DD-RSH-CAM run on trigonal Cs2CaO2 (P-3m1, #164) finished: calculated band gap = 3.1 eV
r²SCAN run on hexagonal-diamond Ge (P63/mmc, #194), relaxed from the hexagonal diamond structure (remark: doubtful: the gap is so narrow that the bands may be crossed or inverted) finished: calculated band gap = 0.1 eV
HSE06 run on orthorhombic Be2PN3 (Cmc21, #36), +1.5% [001] uniaxial strain, lateral dimensions fixed finished: calculated band gap = 6.3 eV
r²SCAN run on tetragonal Ba3Hf2O7 (I4/mmm, #139), under biaxial strain of -1.5% in the (100) plane finished: calculated band gap = 4.1 eV
MS-PBEl run on LaSc2N (R-3m), on the lattice of YSc2N finished: calculated band gap = 0.0 eV
HSE06+D3(BJ) run on rhombohedral GeSn2S3Se3 (R3, #146) finished: calculated band gap = 1.3 eV
BLYP run on rhombohedral SrAg2Ga (R-3m, #166), +1.6% [1-100] uniaxial strain, lateral dimensions fixed finished: calculated band gap = 0.0 eV
optB86b-vdW run on monoclinic PbGe2F6 (C2/m, #12) finished: calculated band gap = 3.2 eV